Crystal & Case & Functional & Remark & lg(r$_{net}$ / s⁻¹) per site, competing pathways excluded, T = 150 °C & lg(r$_{net}$ / s⁻¹) per site, competing pathways excluded, T = 250 °C & lg(r$_{net}$ / s⁻¹) per site, competing pathways excluded, T = 350 °C & lg(r$_{net}$ / s⁻¹) per site, competing pathways excluded, T = 450 °C \\
\hline
amorphous SiO2 with 4.1 Si-CH3 per nm² & reaction MoOCl4 → MoOCl3* + Cl* (opening one of the surface's Si-O bonds), 1.45 nm² cell, gas at 10 Pa & transition-state theory on HSE06-D3(BJ)//r2SCAN+rVV10 & r2SCAN+rVV10 missed its lab check on sticking probabilities; a higher saddle may lie on the way; may include the release of crowding strain; one patch of a glass that a learned potential made; the product can fall back, so it assumes a further step that takes 1 s; the slab may have a lower form; with estimated vibrations & -16.8 & -16.1 & -15.6 & -15.3 \\